{"formula": "LuGaSe2", "sg": "R-3m, rhombohedral", "xc": "WC", "mean electron mass [electron masses]": 0.53}
{"formula": "Cs2SnCl4Br2", "sg": "C2/m, monoclinic", "xc": "r2SCAN+D3(BJ)", "mean electron mass [electron masses]": 0.69}
{"formula": "K6B2As3P", "sg": "P1, triclinic", "xc": "PBEsol", "mean electron mass [electron masses]": 0.57}
{"formula": "Rb2TlSbO4", "sg": "Imm2", "xc": "r²SCAN", "mean electron mass [electron masses]": 0.73}
{"formula": "Al2B4AsP3Sb2", "sg": "Cm, monoclinic", "xc": "PBEsol", "remark": "doubtful", "mean electron mass [electron masses]": 0.44}
{"formula": "SrMg3S4", "sg": "Cmmm, orthorhombic", "xc": "r²SCAN", "mean electron mass [electron masses]": 0.35}
{"formula": "BaSrBi2O2Te3", "sg": "Cm, monoclinic", "xc": "r²SCAN", "remark": "doubtful", "mean electron mass [electron masses]": 0.40}
{"formula": "K2SrPb2Se4", "sg": "C2/m", "xc": "r²SCAN", "mean electron mass [electron masses]": 0.32}